Calculated properties

According to r2SCAN, an O atom (bonded to 3 In and 1 Zn; 2.96 Å from the defect) at an O vacancy holding one H (charge +1; as H on metal; the missing O was bonded to 1 In, 1 Ga and 1 Zn; nearest metals Ga at 1.8 Å, Zn at 1.9 Å, In at 2.2 Å, Zn at 3.2 Å and Ga at 3.2 Å) in non-crystalline InGaZnO4 formed by cooling at 270 kelvin per picosecond (remark: not checked against measurements; a learned potential made the glass; without the cell's charged background, about 0.2 eV higher per unit of positive charge; with the core hole its sign may differ) has an initial-state O 1s core-level binding energy shift relative to the O average in the defect-free film of -0.38 eV and an initial-state chemical shift of the O 1s XPS binding energy from the same atom's defect-free value of 0.14 eV.

According to rev-vdW-DF2//r²SCAN+rVV10, the etch step *Ti + *OH + HBr(g) → *Ti-Br + H2O(g) (HBr turning OH into H2O; once the site has reacted with 1 HBr) on clean TiO2 anatase (101) (supercell cross-section 1.16 nm²) (remark: not checked against measurements) has an energy of adsorption before reaction (negative = favourable) of -0.68 eV, a reaction energy from separated reactants to separated products of 0.05 eV, a reaction energy from separated reactants to adsorbed products of -0.62 eV and an E_des of the gaseous product of 0.66 eV.

At the r²SCAN molecular dynamics level, the recoil ejection of Cl from the surface of α-cristobalite SiO2(101) with 4.9 single silanols per nm², then modified (added HCl: 0.6 per nm²) (individual trajectory of chlorine recoiling perpendicularly outward from 1.59 Å below the slab's highest atom, initial kinetic energy 6.793 eV, 1 Cl–Si bond to the surface, 0 K, 1.63 nm² cell) shows a change in potential energy ΔU at t = 101.79 fs of 5.51 eV.

According to r²SCAN+rVV10, SiMe3Cl adsorbed on bare Si(100), with buckled dimers (p(2×2)) (undissociated, 0.85 molecules/nm²) (remark: at best metastable, as a reacted form is lower in r2SCAN+rVV10) has a surface preparation energy (distortion to the adsorption geometry) of 0.11 eV, a molecular deformation energy on adsorption of 0.09 eV, an interaction energy of the deformed adsorbate and surface of -0.88 eV and a nonlocal correlation contribution to the adsorption energy (dispersion) of -0.28 eV.

According to transition-state theory on ωB97M-V//r²SCAN+rVV10, the reaction N-H* + WF6 → N-WF5* + HF (first ligand exchange) on β-phase Si3N4(0001) with surface group densities of 6.0 nm⁻² (NH2) and 6.0 nm⁻² (NH) (periodic surface cell, 1.50 nm²) (remark: r2SCAN+rVV10 missed its lab check on barriers; other bonds change too) has a log10 of the number of barrier crossings per second per free site from the gas at 1 Torr, 100 °C of -0.7, a log10 of the number of barrier crossings per second per free site from the gas at 1 Torr, 200 °C of -0.4, a log10 of the number of barrier crossings per second per free site from the gas at 1 Torr, 300 °C of -0.2, a log10 of the number of barrier crossings per second per free site from the gas at 1 Torr, 400 °C of -0.1, a log10[k(100 °C)/s⁻¹], starting from the adsorbed state of -0.4 and a log10[k(200 °C)/s⁻¹], starting from the adsorbed state of 2.5.

According to RPBE, a single ruthenium adatom at a B step with a triangular microfacet on Ru(0001), with Zn in every third edge site (remark: the same calculation in r2SCAN+rVV10 missed its lab check on barriers; functionals disagree on its spin; the added element's arrangement is assumed) has a migration barrier on the upper terrace, by hopping of 0.772 eV, a hopping activation energy along the base of the step of 0.894 eV, a descent saddle-point energy for the hop mechanism, relative to the upper-edge adsorption site of 0.667 eV, an Ehrlich–Schwoebel barrier for hopping (step-descent saddle energy minus terrace saddle energy) of 0.207 eV, a step-descent barrier by exchange, from the upper step edge of 0.187 eV and an Ehrlich-Schwoebel (ES) barrier, exchange mechanism, as descent saddle minus terrace saddle of -0.273 eV.

According to transition-state theory on ωB97M-V//r²SCAN+rVV10, the reaction Hf(NMe2)4 → HfC8H24N4(H)* (in which the surface's O-H bond parts, with what it took from the surface in brackets; Hf(NMe2)4 = tetrakis(dimethylamido)hafnium) at a full inhibitor layer of hexanethiol (bound by HexSH + OH* → C6H13S* + H2O; 4.2 per nm²) on amorphous HfO2 with 6.7 OH per nm² (1.19 nm² cell, gas at 10 Pa) (remark: not checked against measurements; one patch of a glass that a learned potential made; other bonds change too; the product can fall back, so it assumes a further step that takes 1 s; with estimated vibrations) has a log10 of the net rate per site in s⁻¹ at 150 °C, ignoring competing reactions of -17.3, a log10 of the net rate per site in s⁻¹ at 250 °C, ignoring competing reactions of -15.6 and a log10 of the net rate per site in s⁻¹ at 350 °C, ignoring competing reactions of -15.9.